r²SCAN run on AlN8Sc4Y3 (space group #3), neutral missing Sc atom (site 1 of 4), 32-atom supercell finished: mean outward shift of the defect site's first shell of neighbours = 0.144 Å, largest shift of a host atom = 0.197 Å
r²SCAN run on CaPb4S5 (space group #87), neutral missing S atom (next to 2 Ca and 4 Pb), 40-atom supercell finished: mean outward shift of the defect site's first shell of neighbours = -0.046 Å, largest shift of a host atom = 0.188 Å
r²SCAN run on AlGe2La2 (space group #127), neutral Al on the Ge site, 30-atom supercell finished: mean outward shift of the defect site's first shell of neighbours = 0.005 Å, largest shift of a host atom = 0.066 Å
r²SCAN run on IrRuY4 (space group #15), neutral missing Y atom (4-fold site), 24-atom supercell finished: mean outward shift of the defect site's first shell of neighbours = 0.466 Å, largest shift of a host atom = 1.831 Å